We ran DFT (r2SCAN) on MnRuRhSb in F-43m and found that its number of electrons in occupied 5s states per Sb atom is 1.4, its barycentre of the filled part of the Sb 5s band referenced to the Fermi energy is -11.41 eV, its number of electrons in occupied 5p states per Sb atom is 3.3 and its barycentre of the filled part of the Sb 5p band referenced to the Fermi energy is -5.41 eV.

We ran DFT (r2SCAN) on Sc₂MgRh₄In in R3̄m and found that its number of electrons in occupied 5p states per In atom is 2.2 and its barycentre of the filled part of the In 5p band referenced to the Fermi energy is -3.24 eV.

We ran DFT (r2SCAN) on LaNiCu₁₁ in C2/m and found that its number of electrons in occupied 3d states per Cu atom is 9.8 and its barycentre of the filled part of the Cu 3d band referenced to the Fermi energy is -3.07 eV.

When La₅Pt₆In₁₁ in Cmmm is calculated with DFT (r2SCAN), the number of electrons in occupied 5s states per In atom is 1.1, the barycentre of the filled part of the In 5s band referenced to the Fermi energy is -6.02 eV, the number of electrons in occupied 5p states per In atom is 2.0 and the barycentre of the filled part of the In 5p band referenced to the Fermi energy is -3.10 eV.

We ran DFT (r2SCAN) on chalcopyrite CuAlSe2 in I-42d and found that its number of electrons in occupied 3d states per Cu atom is 9.8, its centre of gravity of the occupied Cu 3d states with respect to the top of the valence band is -1.58 eV, its number of electrons in occupied 3p states per Al atom is 1.6, its number of electrons in occupied 4p states per Se atom is 4.7 and its centre of gravity of the occupied Se 4p states with respect to the top of the valence band is -3.86 eV.

We ran DFT (r2SCAN) on Rh4Sn3Te in Pm and found that its number of electrons in occupied 5s states per Te atom is 1.7, its barycentre of the filled part of the Te 5s band referenced to the Fermi energy is -12.72 eV, its number of electrons in occupied 5p states per Te atom is 3.8 and its barycentre of the filled part of the Te 5p band referenced to the Fermi energy is -4.82 eV.

When Ba2CaAu3Bi4 in P-4m2 is calculated with r2SCAN+rVV10, the number of electrons in occupied 6p states per Bi atom is 4.0 and the barycentre of the filled part of the Bi 6p band referenced to the Fermi energy is -2.80 eV.

We ran DFT (r2SCAN) on Sc₃RhIn₃Ge₂ in P6̄2m and found that its number of electrons in occupied 3d states per Sc atom is 1.8, its barycentre of the filled part of the Sc 3d band referenced to the Fermi energy is -2.16 eV, its number of electrons in occupied 4d states per Rh atom is 8.4, its barycentre of the filled part of the Rh 4d band referenced to the Fermi energy is -2.89 eV, its number of electrons in occupied 5s states per In atom is 1.0 and its barycentre of the filled part of the In 5s band referenced to the Fermi energy is -6.83 eV.

We ran r2SCAN+rVV10 on C₈H₁₀MnN₁₂ in P1̄ and found that its number of electrons in occupied 3d states per Mn atom is 5.2, its centre of gravity of the occupied Mn 3d states with respect to the top of the valence band is -2.27 eV, its number of electrons in occupied 2p states per C atom is 2.3, its centre of gravity of the occupied C 2p states with respect to the top of the valence band is -6.44 eV, its number of electrons in occupied 2p states per N atom is 3.4 and its centre of gravity of the occupied N 2p states with respect to the top of the valence band is -5.59 eV.

When TiMoC₂ in R3̄m is calculated with DFT (r2SCAN), the number of electrons in occupied 3d states per Ti atom is 2.7, the barycentre of the filled part of the Ti 3d band referenced to the Fermi energy is -4.02 eV, the number of electrons in occupied 4d states per Mo atom is 4.9, the number of electrons in occupied 2p states per C atom is 3.3 and the barycentre of the filled part of the C 2p band referenced to the Fermi energy is -4.44 eV.

When Ca₂Ni₄AlSn₃ in P4̄m2 is calculated with DFT (r2SCAN), the number of electrons in occupied 3d states per Ni atom is 9.0, the barycentre of the filled part of the Ni 3d band referenced to the Fermi energy is -1.76 eV, the number of electrons in occupied 3p states per Al atom is 2.4, the barycentre of the filled part of the Al 3p band referenced to the Fermi energy is -3.05 eV, the number of electrons in occupied 5s states per Sn atom is 1.5 and the barycentre of the filled part of the Sn 5s band referenced to the Fermi energy is -7.80 eV.

When CaFe₂Ga in Pmma is calculated with DFT (r2SCAN), the number of electrons in occupied 3d states per Fe atom is 6.8, the barycentre of the filled part of the Fe 3d band referenced to the Fermi energy is -2.37 eV, the number of electrons in occupied 4s states per Ga atom is 1.5, the barycentre of the filled part of the Ga 4s band referenced to the Fermi energy is -6.31 eV, the number of electrons in occupied 4p states per Ga atom is 2.8 and the barycentre of the filled part of the Ga 4p band referenced to the Fermi energy is -2.16 eV.